DFT results

Task: estimate the r2SCAN meta-GGA result for trigonal intermetallic BaCa8Pd (space group P-31m).
Answer: least plasma energy over polarisations 2.39 eV, ratio of the second-greatest to the greatest of the three principal plasma energies 0.93, share of sunlight that a flat surface absorbs 30 %, transmittance of daylight through a film 10 nm thick 60 %, plasmonic quality −ε1/ε2 at 633 nm 1.63 and reflectance at 633 nm 74 %

Task: estimate the r2SCAN meta-GGA result for tetragonal KSr2Ta3O9 (potassium strontium tantalum oxide) (space group P4/mmm).
Answer: least plasma energy over polarisations 4.01 eV, ratio of the second-greatest to the greatest of the three principal plasma energies 1, share of sunlight that a flat surface absorbs 40 %, transmittance of daylight through a film 10 nm thick 97 %, plasmonic quality −ε1/ε2 at 633 nm 2.30 and reflectance at 633 nm 66 %

Q: What does r2SCAN+rVV10 give for orthorhombic LiMg3Pd3GeSb2 (space group Imm2)?
A: The least plasma energy over polarisations is 4.37 eV, the ratio of the second-greatest to the greatest of the three principal plasma energies is 0.96, the share of sunlight that a flat surface absorbs is 40 %, the transmittance of daylight through a film 10 nm thick is 76 %, the plasmonic quality −ε1/ε2 at 633 nm is 0.77 and the reflectance at 633 nm is 45 %.

Q: What does r2SCAN+rVV10 give for Li7Mg6Pd6AgSn7 (space group R3) (wavelength: 633, thickness: 10)?
A: The least plasma energy over polarisations is 5.33 eV, the ratio of the second-greatest to the greatest of the three principal plasma energies is 1, the width of the clear window above the lowest plasmon is 0.00 eV, the reflectance at 633 nm is 62 %, the plasmonic quality −ε1/ε2 at 633 nm is 1.59 and the lightness L* is 54.

Q: What does r2SCAN meta-GGA give for trigonal Sr2LaZnTe2 (strontium lanthanum zinc telluride) (space group P-3m1) (wavelength: 633, thickness: 10)?
A: The least plasma energy over polarisations is 1.38 eV, the ratio of the second-greatest to the greatest of the three principal plasma energies is 0.87, the width of the clear window above the lowest plasmon is 0.00 eV, the reflectance at 633 nm is 31 %, the plasmonic quality −ε1/ε2 at 633 nm is 0.00 and the lightness L* is 48.

Task: estimate the r2SCAN meta-GGA result for half-Heusler MgAuSn.
Answer: least plasma energy over polarisations 6.85 eV, ratio of the second-greatest to the greatest of the three principal plasma energies 1, share of sunlight that a flat surface absorbs 34 %, transmittance of daylight through a film 10 nm thick 71 %, plasmonic quality −ε1/ε2 at 633 nm 1.57 and reflectance at 633 nm 66 %

Task: estimate the r2SCAN meta-GGA result for tetragonal ScTi13N16 (scandium titanium nitride) (space group P4/mmm).
Answer: least plasma energy over polarisations 5.09 eV, ratio of the second-greatest to the greatest of the three principal plasma energies 1, share of sunlight that a flat surface absorbs 51 %, transmittance of daylight through a film 10 nm thick 42 %, plasmonic quality −ε1/ε2 at 633 nm 0.00 and reflectance at 633 nm 28 %

Q: What does r2SCAN meta-GGA give for hexagonal intermetallic Re6OsIr (space group P-6m2) (wavelength: 633, thickness: 10)?
A: The least plasma energy over polarisations is 5.19 eV, the ratio of the second-greatest to the greatest of the three principal plasma energies is 0.66, the reflectance at 633 nm is 51 %, the plasmonic quality −ε1/ε2 at 633 nm is 0.00, the lightness L* is 76 and the redness a* is 1.